Simulation summary

We ran HSE06 on r²SCAN geometries on a Zn atom (bonded to 5 O at 1.96 to 2.19 Å) in amorphous Ga-Zn oxide (Ga:Zn = 1:2) (defect-free, quenched sample 3) (remark: such values missed their lab check; a learned potential made the glass) and found that its C_Q(⁶⁷Zn) is 12.2 MHz.
When a Zn atom (bonded to 4 O; 3.40 Å from the defect) at interstitial H (charge -1; as H on metal; nearest metals Zn at 1.7 Å, Ga at 1.8 Å, Zn at 2.2 Å, Zn at 3.0 Å and Zn at 3.1 Å) in amorphous Ga-Zn-O with Ga:Zn = 1:5 is calculated with DFT (r2SCAN) (remark: such values missed their lab check; a learned potential made the glass; usually not the lowest form at this charge), the C_Q(⁶⁷Zn) is 27.1 MHz and the quadrupolar asymmetry is 0.16.
We ran DFT (r2SCAN) on a Zn atom (bonded to 4 O; 3.51 Å from the defect) at an O vacancy holding two H (charge 0; as two H on metals; the missing O was bonded to 2 Ga and 1 Zn; nearest metals Ga at 1.8 Å, Ga at 1.9 Å, Zn at 2.4 Å, Zn at 2.6 Å and Ga at 3.4 Å) in amorphous Ga-Zn oxide (Ga:Zn = 1:1) (remark: such values missed their lab check; a learned potential made the glass; includes a lasting rearrangement of the glass) and found that its C_Q(⁶⁷Zn) is -16.6 MHz and its quadrupolar asymmetry is 0.54.
When a Zn atom (bonded to 4 O; 1.99 Å from the defect) at an O vacancy (charge +2; the missing O was bonded to 2 In and 2 Zn; nearest metals Zn at 1.9 Å, In at 1.9 Å, Zn at 2.0 Å, In at 2.5 Å and Zn at 3.0 Å) in amorphous In-Zn oxide (In:Zn = 1:2) is calculated with HSE06 on r²SCAN geometries (remark: such values missed their lab check; a learned potential made the glass), the C_Q(⁶⁷Zn) is 21.8 MHz.
We ran DFT (r2SCAN) on a Zn atom (bonded to 4 O at 1.95 to 2.07 Å) in amorphous In-Zn-O with In:Zn = 1:3 (melt-quench model no. 7, without defects) (remark: such values missed their lab check; a learned potential made the glass) and found that its C_Q(⁶⁷Zn) is -20.2 MHz and its quadrupolar asymmetry is 0.57.